Calculations on LuAl [Pbcm] with r2SCAN+rVV10 yield a ΔH$_{f}$ of -0.45 eV per atom.

With r2SCAN, we obtain for AcScO$_{3}$ [R$\bar{3}$c, no. 167] a ΔH$_{f}$ of -3.82 eV per atom.

With r2SCAN, we obtain for Sr$_{4}$PbO$_{5}$ [I4/m, no. 87] a ΔH$_{f}$ of -2.61 eV per atom.

Calculations on potassium lanthanum sulfide [R$\bar{3}$m, no. 166] with r2SCAN+rVV10 yield a ΔH$_{f}$ of -2.21 eV per atom.